Simulation summary

wurtzite GaN (P63mc), P on N's site next to interstitial Ga, in its lowest form at each charge; DFT-HSE06 (remark: not checked against measurements); relaxation volume (charge +1, Fermi level at the valence band top): 32.8 Å³; relaxation volume (charge +1, Fermi level at the conduction band bottom): 38.9 Å³; slope of the formation energy with tensile biaxial strain in the (001) plane (charge +1, Fermi level at the valence band top): -414 meV/%; slope of the formation energy with tensile strain under uniaxial stress along [100] (charge +1, Fermi level at the valence band top, minimum over orientations): -197 meV/%; slope of the formation energy with tensile strain under uniaxial stress along [100] (charge +1, Fermi level at the valence band top, maximum over orientations): -84 meV/%
4H-carborundum (P63mc), complex of a F substitutional on C and a Sc substitutional on Si, 4H polytype, charge +1, spin 1/2, on the hexagonal site of C and the quasi-cubic site of Si, about Cs symmetry, nucleus: Si with 4 C at 1.87 to 1.90 Å, 2.92 Å from the atom with the most spin, mean of 2 alike; PBEsol on HSE06 geometries (remark: the isotropic part lacks core polarization); isotropic ²⁹Si hyperfine coupling a: -29.8 MHz; axial ²⁹Si hyperfine coupling b (A∥ = a + 2b): -1.97 MHz
fluorinated α-phase Al2O3(0001) with 15.3 F per square nanometre, ligand transfer F* + SnCl4 → Cl* + SnFCl3, which hands Cl to a top Al atom (originally bonded to 3 O and 3 F), cell area 1.37 nm²; r²SCAN+rVV10 (remark: a surface atom is also pulled from its site; the product has a lower form); length of the new Cl-Al bond in the product: 2.05 Å
wurtzite aluminium nitride (P63mc), complex of a Zn substitutional on Al and a Zn substitutional on Al, charge -1, spin 1/2, about Cs symmetry, nucleus: Zn with 4 N at 1.99 to 2.04 Å, part of the defect, 2.03 Å from the atom with the most spin; r²SCAN on HSE06 geometries (remark: the isotropic part lacks core polarization); isotropic ⁶⁷Zn hyperfine coupling a: -28.7 MHz; axial ⁶⁷Zn hyperfine coupling b (A∥ = a + 2b): 5.04 MHz
the transition state of the gas-phase protolysis SiHI2CH3 + HI → SiHI3 + CH4, singlet path; ωB97X-D3(BJ); H-C distance (forming bond): 1.23 Å; H-C Mayer bond order (forming bond): 0.51
Ni3Sn4 (C2/m), (101) top surface, current along [010], single crystal with fully diffuse surfaces; r²SCAN + a Boltzmann size-effect model (remark: not checked against measurements; its bulk resistivity comes from a calculation that missed its lab check); thin-film resistivity at 295 K (5 nm thick): 16.5 μΩ cm; thin-film resistivity at 295 K (10 nm thick): 13.0 μΩ cm; thin-film resistivity at 295 K (20 nm thick): 11.1 μΩ cm
InAlP2 (P-4m2), Ca substitutional on In; DFT-HSE06 (remark: not checked against measurements); emission width at 300 K (electron capture at charge 0): 0.32 eV
amorphous As2Se3, reaction As-Se + H2 → As-H + H-Se of one molecule with one As-Se bond, at one 2.42 Å bond picked as typical, with the attacked As bonded to 3 Se, and the leaving Se to 2 As at an angle of 91° to the bond; transition-state theory on r²SCAN+rVV10 (remark: not checked against measurements; a learned potential made the glass; the attacked bond doesn't fully break; no tunnelling or back reaction); log10 of the prefactor in s⁻¹ (including the zero-point term, 900 °C): 11.7
Ru2Al3 (I4/mmm), Sb migration by the vacancy mechanism, starting from Sb on Ru's site and a vacancy of Ru, whose lowest pair has Sb moved to Al's site; RPBE on r²SCAN geometries (remark: not checked against measurements; an upper bound; activation energies built on it missed their lab check); migration barrier (within the (001) plane): 3.58 eV; top of the highest hop in which the guest moves (above the lowest guest-vacancy pair): 2.55 eV
H3O⁺-mediated Si–N hydrolysis in the SiN_x cluster model SiF3-N(SiH3)2 in aqueous acid, 1 additional explicit water molecule(s), etchant 1 mol/L, associative pathway; ωB97M-V/SMD//B3LYP-D4 (remark: this method missed its lab check; with so few waters the separated reactants lie too high, so the etchant seems too reactive); electronic energy of the reactant complex relative to the separated reactants: -14.3 kJ/mol; electronic energy of the first transition state relative to the separated reactants (Si-O forms): 19.1 kJ/mol; electronic energy of the first intermediate relative to the separated reactants (adduct): 7.2 kJ/mol; electronic energy of the second transition state relative to the separated reactants (H transfer): 24.7 kJ/mol; electronic energy of the second intermediate relative to the separated reactants (adduct): -23.9 kJ/mol; electronic energy of the third transition state relative to the separated reactants (Si-N breaks and H transfer): -2.2 kJ/mol
reaction AlH2(acac)* → AlH(acac)* + H* on Al-terminated Ni2Al3(10-11), acac: acetylacetonate; r²SCAN+rVV10//rev-vdW-DF2 (remark: this method puts whole depositions too far uphill; a bond is so stretched that an adsorbate may be little more than its pieces); reaction energy (each species adsorbed separately): 0.06 eV
Ni segregated to the coincidence interface between Ru(0001) and Ta-terminated TaN(0001) in the WC structure, A = 1.01 nm² per solute, coincidence lattice of 16:13 surface meshes, azimuthal rotation 13.9°, TaN strained by 2.2% and 2.2%; DFT-r2SCAN (remark: this method missed its lab check; an idealized interface, with no sites tried inside the TaN; the host has moments that may be an artifact; the conductor would break within itself first); Rice-Wang change in the work of separation per solute atom (negative if embrittling) (solute on the Ru fracture surface): 0.33 eV; change in the work of separation per area (solute on the Ru fracture surface): 0.05 J/m²
Si(111):H (1 H per top Si), etch step (*Si)SiI3 + HI(g) → *SiH + SiI4(g) (HI breaking the last Si-Si back bond; once the site has reacted with 2 HI), in-plane cell area of 1.15 nm²; r²SCAN+rVV10 (remark: may include the relief of strain in an etched pit; other bonds change too; the product probably lies well above its usual form); zero-point correction to the reaction energy (from the separated reactants to the separated products): 0.08 eV
boron nitride (F-43m), Sc substitutional on B; r²SCAN with HSE06 band edges + a polaron self-interaction correction (remark: such peaks were too low in GaN); emission peak if radiative (electron capture at charge +1): 5.01 eV
F on O's site in amorphous In-Ga-Zn oxide (In:Ga:Zn = 2:1:3); DFT-r2SCAN (remark: a learned potential made the glass; not checked against measurements; a lower hop is often missed; one hop doesn't show how mobile it is); standard deviation over sites of the lowest single-hop barrier (charge +1, F moves to another place): 0.76 eV
P-substituted Mo site at the tetragonal MoSi2(110)–β-Si3N4(0001) coincidence-lattice interface, A = 0.53 nm² per solute, coincidence lattice of 3:1 surface meshes, azimuthal rotation 29.9°, Si3N4 strained by 3.1% and 2.8%; DFT-r2SCAN (remark: this method missed its lab check; an idealized interface, with no sites tried inside the Si3N4; the fracture surfaces are metastable; holds only for this coverage, as the guest rebuilds the face; includes a transfer of charge that parted faces wouldn't have); Rice-Wang change in the work of separation per solute atom (negative if embrittling) (solute on the Si3N4 fracture surface): 0.21 eV; change in the work of separation per area (solute on the Si3N4 fracture surface): 0.06 J/m²
amorphous Ga2O3, Ga atom (neighbours O at 1.86, 1.88, 1.95 and 2.17 Å; H at 1.67 Å; nearest metal Ga at 2.94 Å; 1.67 Å from the defect) at an O vacancy holding one H (charge -1; as H on metal; the missing O was bonded to 3 Ga; nearest metals Ga at 1.9 Å, Ga at 2.0 Å, Ga at 2.2 Å, Ga at 3.0 Å and Ga at 3.2 Å); HSE06 ΔSCF on r²SCAN geometries (remark: not checked against measurements; a learned potential made the glass; metals trap two of the electrons; without the cell's charged background, about 0.2 eV higher per unit of positive charge); core-level Ga 2p binding-energy shift (relative to its element's mean in the defect-free film): -0.36 eV
SiH2I2* → SiH2I* + I* on CsCl-type RuSi(110), Ru/Si termination, 6.2 CO per nm² precoverage, A = 0.97 nm²; optB88-vdW//rev-vdW-DF2 (remark: the same calculation in rev-vdW-DF2 missed its lab check on clean surfaces' barriers; the saddle has no imaginary mode on a rigid slab; the clean surface's value is doubtful); energy of the transition state less that on the clean surface, both relative to the gas: 1.82 eV
rearranged form of bare monoclinic HfO2(001), then modified (added HCl: 8.5 per nm²), recoil ejection of HCl from the surface, 0.1816 eV recoil of HCl as a whole along the outward surface normal, no covalent bonds to the surface, Cl outermost, 1.06 nm² cell, 0 K, single trajectory; r²SCAN molecular dynamics; kinetic energy of the HCl along the normal (at 52.3 fs): 0.16 eV; kinetic energy of the HCl along the normal (at 110.8 fs): 0.12 eV
non-crystalline In–Ga–Zn oxide with [In]:[Ga]:[Zn] = 1:4:1, Ga atom (bonded to 5 O; 3.65 Å from the defect) at an O vacancy with one H 2.0 Å away (charge -1; as H on metal; the missing O was bonded to 1 In and 2 Ga; the metals nearest to the vacant site are Ga at 1.5 Å, In at 1.6 Å, Ga at 2.3 Å, Ga at 3.3 Å and Zn at 3.6 Å); LAK on r²SCAN geometries (remark: such values missed their lab check; a learned potential made the glass; metals trap two of the electrons, and in HSE06 such forms are almost never as stable as charge +1); quadrupole coupling C_Q of ⁷¹Ga: 23.6 MHz
m-zirconium(IV) oxide, complex of an Al substitutional on Zr and a Ga substitutional on Zr, charge -2, atom: O with 1 Al at 1.92 Å and 2 Zr at 2.13 to 2.17 Å, 1.9 Å from the defect; HSE06 ΔSCF on r²SCAN geometries (remark: such values missed their lab check); core-level O 1s binding-energy shift (relative to the same site in the perfect crystal): -0.97 eV; core-level O 1s binding-energy shift (relative to the mean over O's sites in the perfect crystal): -0.72 eV
gas-phase ligand exchange Al(CH3CH(CH3)O)(CH3)2 + SiCl(CH3)3 → Al(CH3CH(CH3)O)(CH3)Cl + Si(CH3)4; PBE0-D3(BJ)//ωB97X-D3(BJ) (remark: not checked against measurements); activation enthalpy at 298 K (from separated reactants, singlet path): 78.7 kJ/mol
gas-phase dissociative ionization e⁻ + W(CO)4(NMe3) → W(CO)3(NMe3) + CO⁺ + 2 e⁻; ωB97M-V//ωB97X-D3(BJ) (remark: not checked against measurements); thermochemical threshold energy at 0 K: 15.91 eV
wurtzite ZnO (P63mc), Cu on Zn's site next to S on O's site, charge +1, spin 1, about Cs symmetry, nucleus: Cu with 3 O at 1.88 to 1.90 Å and 1 S at 2.24 Å, part of the defect and with the most spin; r²SCAN on HSE06 geometries (remark: not checked against measurements; another electronic state than HSE06's); quadrupole coupling eQVzz/h of ⁶³Cu: -41.3 MHz